Simulation summary

pyrite-type iron ditelluride(001) surface, 6.2 Å film by r2SCAN+rVV10 -> electron affinity 4.45 eV
triclinic Mg13Ag2 (space group No. 2), copper dopant on a silver site (Cu_Ag), 1 in 6 by PET-OMat-S (machine-learned potential) -> substitution energy 0.39 eV
trigonal Cd3ZnS2Te2(11-20) surface (space group No. 156), 4.3 Å film by PBEsol+D3(BJ) -> ionization energy 5.86 eV
hexagonal Sc3Ru3Ge2Si(10-10) surface (space group No. 189), 17.9 Å film by r2SCAN -> density of states within about 0.2 eV of the Fermi level 0.370 states/eV per atom
monoclinic HfZrS2Se2 (space group No. 11), 2D form, 2 layers by MS1 -> ionization energy 6.09 eV
rhombohedral La2Sc(10-10) surface (space group No. 155), 3.6 Å film by HSE12s+SOC -> work function 2.75 eV
cubic ordered Ba0.5Sr0.25Ca0.25 (space group No. 216), neutral barium on the calcium site (Ba_Ca), 32-atom cell, from the pure elements by r2SCAN+SOC -> defect formation energy 0.10 eV
D019 MoCo3, rhenium dopant on a molybdenum site (Re_Mo), 25% Re by r2SCAN -> density of states within about 0.4 eV of the Fermi level 0.759 states/eV per atom, spin polarisation near the Fermi level 7.06 %, net spin moment of the cell 7.954 μB, largest spin moment on one atom 0.888 μB
chalcopyrite copper indium ditelluride, hafnium dopant on an indium site (Hf_In), 1 in 8 by HSE06 -> substitution energy 0.51 eV
NbRuFePt (space group Pmmm), neutral Nb-on-Ru antisite, 32-atom cell by r2SCAN+rVV10 -> density of states within about 0.4 eV of the Fermi level 0.628 states/eV per atom, spin polarisation near the Fermi level -28.57 %, net spin moment of the cell 19.88 μB, largest spin moment on one atom 2.862 μB
Cu3Au-type PtCu3, scandium dopant on a platinum site (Sc_Pt), 1 in 8 by r2SCAN+SOC -> density of states within about 0.4 eV of the Fermi level 0.387 states/eV per atom
ZrPd5In4 (space group P4/mmm), (101) surface, 6.5 Å film by PBEsol -> density of states within about 0.2 eV of the Fermi level 0.652 states/eV per atom